DFT (r2SCAN) predicts that HfRhSi [Pnma, #62] has an electron occupation of the 5d subshell per hafnium atom of 3.1, an occupied Hf 5d band center relative to the Fermi level of -2.67 eV, an electron occupation of the 4d subshell per rhodium atom of 8.3, an occupied Rh 4d band center relative to the Fermi level of -3.33 eV, an electron occupation of the 3p subshell per silicon atom of 3.0 and an occupied Si 3p band center relative to the Fermi level of -3.76 eV.
DFT (r2SCAN) gives Ac₃BiSn₄O₁₄ [R-3m, #166] an energy offset between the first and second valence bands of 0.13 eV.
hybrid DFT (HSE06) gives Rb₂Au₂P₂S₆ [C2/m, #12] a calculated E_g^dir of 2.65 eV, a calculated band gap in the presence of spin-orbit coupling of 2.49 eV and a calculated SOC-corrected minimum direct gap of 2.55 eV.
DFT (r2SCAN) gives PrRhSn [P-62m] a minimum Rh–Sn interatomic distance of 2.80 Å and a minimum Pr–Rh interatomic distance of 3.08 Å.
r²SCAN+rVV10 shifted to the HSE06 gap gives Tl4TiSe4 [P21/c] a refractive index at 589 nm nearly normal to the ab plane of 3.17, a real part of the refractive index at 589 nm with the electric field 8° off the a axis of 3.29 and a RI at 589 nm (along b) of 3.32.
r²SCAN+U gives LiTl₄Ni₄O₁₂ [P1, #1] a valence band edge splitting ΔE_v between spin channels of 0.56 eV and an opposite-spin conduction band edge above the CBM of 0.51 eV.
DFT (r2SCAN) gives WFeRuZn [F-43m, #216] an electron occupation of the 3d subshell per zinc atom of 9.9 and an occupied Zn 3d band center relative to the Fermi level of -7.38 eV.
DFT (r2SCAN) predicts that CuInZrSe₃ [P2₁/m, #11] has a bulk-to-shear modulus ratio of 1.73, a speed of longitudinal sound waves of 3.35 km/s, a transverse wave speed c_T of 1.91 km/s, an average speed of sound of 2.13 km/s, a characteristic Debye temperature Θ of 218 K and a κ_min of 0.47 W/m-K.